DFT results

When orthorhombic Pt2Ru3Sc6 in Immm is calculated with r2SCAN meta-GGA, the density of states within about 0.4 eV of the Fermi level is 0.464 states/eV per atom.
When orthorhombic Al6NiRhCo4 in Imm2 (under uniaxial strain of +1% in the [001] direction) is calculated with DFT (PBEsol), the density of states within about 0.4 eV of the Fermi level is 0.514 states/eV per atom, the spin polarisation near the Fermi level is 5.42 %, the largest spin moment on one atom is 0.173 μB, the energy relative to the unstrained cell is 0.913 meV/atom and the uniaxial stress, positive in tension is 2.491 GPa.
We ran SCAN+rVV10 on MgAg2TeSe4 in P2/m and found that its density of states within about 0.4 eV of the Fermi level is 0.271 states/eV per atom.
When orthorhombic GaAuCa in Pnma (+5.4% [001]/[100] shear strain) is calculated with HSE06 hybrid DFT, the density of states within about 0.4 eV of the Fermi level is 0.363 states/eV per atom.
We ran r2SCAN meta-GGA on NbRhPtPd in P4mm and found that its density of states within about 0.4 eV of the Fermi level is 0.827 states/eV per atom.
We ran rev-vdW-DF2 on trigonal VW2S4Se2 in P3m1 (opposite spins on successive (0001) layers) and found that its density of states within about 0.4 eV of the Fermi level is 0.220 states/eV per atom, its largest spin moment on one atom is 0.720 μB and its energy relative to the ferromagnetic start is -1.78 meV per V atom.
When trigonal Al2InB5N8 in P3m1 is calculated with vdW-DF2, the density of states within about 0.4 eV of the Fermi level is 0.207 states/eV per atom.
When trigonal W3TaSSe7 in P3m1 (ε = -1.5% along [11-20], all other strain components zero) is calculated with r2SCAN+rVV10, the density of states within about 0.4 eV of the Fermi level is 0.201 states/eV per atom.
When tetragonal WLaO4 in I41/a is calculated with optPBE-vdW (remark: doubtful: the average over energy may be far from the value at the Fermi level itself, and can even change the other way), the density of states within about 0.4 eV of the Fermi level is 0.533 states/eV per atom.
When tetragonal Ga2Mn5Ge in I-4m2 (+2% equibiaxial strain in (001)) is calculated with HSE06 hybrid DFT (remark: not the ground state), the density of states within about 0.4 eV of the Fermi level is 0.392 states/eV per atom and the largest spin moment on one atom is 4.466 μB.
We ran rev-vdW-DF2 on Zr4S6SeTe in P3m1 and found that its density of states within about 0.4 eV of the Fermi level is 0.230 states/eV per atom.
We ran SOGGA on rhombohedral BiTl4Hg4Cs4Sb3 in R3m (remark: doubtful: the cell's symmetry or starting geometry may have kept it from a lower structure) and found that its density of states within about 0.4 eV of the Fermi level is 0.518 states/eV per atom.
We ran r2SCAN meta-GGA on rhombohedral CdLa3O4 in R-3m (lattice vectors taken from Cm3CdO4) and found that its density of states within about 0.4 eV of the Fermi level is 0.330 states/eV per atom.
We ran DFT (PBEsol) on FeRh2Ge in I4/mmm (spins up-up-down) and found that its density of states within about 0.4 eV of the Fermi level is 0.927 states/eV per atom, its spin polarisation near the Fermi level is -15.32 %, its largest spin moment on one atom is 2.976 μB and its energy relative to the parallel start is 62.44 meV per Fe atom.
When trigonal Sn3V2Se10 in P-3m1 (at p = 4 GPa) is calculated with HLE17 (remark: doubtful: the run may have ended in a false, metastable or unconverged electronic or spin state), the density of states within about 0.4 eV of the Fermi level is 0.352 states/eV per atom, the spin polarisation near the Fermi level is 61.85 % and the largest spin moment on one atom is 1.994 μB.
We ran rVV10 on orthorhombic VW3S6Te2 in Imm2 and found that its density of states within about 0.4 eV of the Fermi level is 0.340 states/eV per atom.